Dissolved K in copper (Fm3̄m, #225) was studied in r2SCAN (remark: this method missed its lab check on differences between solutes), where its equilibrium vacancy-mechanism diffusion activation energy Q, measured from its lowest-energy site equals 1.24 eV.
Within optB86b-vdW on r2SCAN geometries, dissolved Ir in hafnium metal (P6₃/mmc, #194) (remark: the same calculation in r2SCAN missed its lab check on differences between solutes) is found to have an equilibrium vacancy-mechanism diffusion activation energy Q, measured from its lowest-energy site of 3.08 eV.
Dissolved La in osmium (P6₃/mmc, #194) was studied in RPBE on r2SCAN geometries (remark: the same calculation in r2SCAN missed its lab check on differences between solutes; may not be converged with the cell's size; this route is in doubt), where its equilibrium vacancy-mechanism diffusion activation energy Q, measured from its lowest-energy site equals 4.37 eV.
Within PBEsol on r2SCAN geometries, dissolved Os in Zr (P63/mmc) (remark: the same calculation in r2SCAN missed its lab check on differences between solutes) is found to have an equilibrium vacancy-mechanism diffusion activation energy Q, measured from its lowest-energy site of 2.99 eV.
Within PBEsol on r2SCAN geometries, dissolved K in rhenium (P6₃/mmc, #194) (remark: the same calculation in r2SCAN missed its lab check on differences between solutes; may not be converged with the cell's size; this route is in doubt) is found to have an equilibrium vacancy-mechanism diffusion activation energy Q, measured from its lowest-energy site of 4.08 eV.
Dissolved Bi in Rh (Fm-3m) was studied in PBEsol on r2SCAN geometries (remark: the same calculation in r2SCAN missed its lab check on differences between solutes), where its equilibrium vacancy-mechanism diffusion activation energy Q, measured from its lowest-energy site equals 3.57 eV.